First-principles data

YCuIn5 [P4/mmm] / HSE06 hybrid DFT / calculated band-gap energy: 0.0 eV
Ba5SrS2Se4 [C2/m] / DFT (PBEsol) / calculated band-gap energy: 1.9 eV
LuInW2O8 [P-3m1] / r2SCAN meta-GGA / calculated band-gap energy: 4.0 eV
Sr6Bi3IBr2 [C2/m], under biaxial strain of +4.5% in the (001) plane, other dimensions fixed / vdW-DF-cx / calculated band-gap energy: 0.8 eV
Ti4CN3 [P-3m1] / HISS / calculated band-gap energy: 0.0 eV
La2Al2Se3S [Pm] / HSE06 hybrid DFT / calculated band-gap energy: 1.2 eV
LiPbIrH6 [F-43m] / DFT (PBEsol) / calculated band-gap energy: 1.6 eV
ZnCd4S2Se3 [R3m], under biaxial strain of +2% in the (0001) plane, other dimensions fixed / r2SCAN+rVV10 / calculated band-gap energy: 1.0 eV